Q: What does r²SCAN give for H on an interstitial site of the Al-terminated θ-CuAl2(001) / N-terminated WC-type TaN(0001) coincidence interface (one solute atom per 1.08 nm², matched at 3:15 surface cells, rotated by 15°, TaN strained by 0.1% and -3.7%) (remark: not checked against measurements; an idealized interface, with no sites tried inside the TaN; the fracture surfaces are metastable; the conductor would break within itself first)?
A: The free-surface segregation energy from an interstitial site in bulk CuAl2 (negative if bound), solute on the TaN fracture surface is -1.64 eV.